- AlN(10-10) with all Al on-top sites singly occupied by NH2 and all N on-top sites by H, band of the symmetric N-H stretch of NH2 bonded to Hf (2 modes per cell) at the reacting site after the step N-H* + N-Hf(NH2)3* → (N)2Hf(NH2)2* + NH3 (earlier: HfCl4 binds at N-H and loses Cl as HCl, then NH3 replaces the grafted group's Cl with NH2, releasing HCl (three times)), cell area 0.9 nm²: rev-vdW-DF2 (remark: the product may have lower forms) mean bond distance of the stretching bonds 1.023 Å
- Pd2Si [P-62m], In on Pd's site, the lowest of the inequivalent sites: optB86b-vdW on r2SCAN geometries (remark: not checked against measurements) heat of solution of indium (references: bulk In and bulk Pd) 1.26 eV
- glassy Ga2O3, Ga atom (bonded to 4 O; 3.89 Å from the defect) at an O vacancy holding one H (charge +1; as H on metal; the missing O was bonded to 3 Ga; nearest metals Ga at 1.9 Å, Ga at 2.2 Å, Ga at 2.6 Å, Ga at 2.7 Å and Ga at 2.9 Å): HSE06 on r2SCAN geometries (remark: such values missed their lab check; a learned potential made the glass) ⁷¹Ga C_Q 21.7 MHz
- amorphous In-Ga-O with In:Ga = 1:1, In atom (bonded to 6 O at 2.08 to 2.49 Å), no defects, quench #6: LAK on r2SCAN geometries (remark: such values missed their lab check, which had only other elements; a learned potential made the glass) ¹¹⁵In C_Q -213 MHz